According to rev-vdW-DF2, the band of the O-H stretch of weakly hydrogen-bonded OH bonded to Si (the lower in wavenumber of 2 such; 2 modes per cell) at the reacting site before the step Mo(CO)6 → Mo(CO)5* + CO on (101)-oriented alpha-cristobalite SiO₂ with 4.9 Q3 Si-OH surface sites per nm² (lateral cell size 1.6 nm²) has an average bond length for the stretching mode of 0.981 angstrom.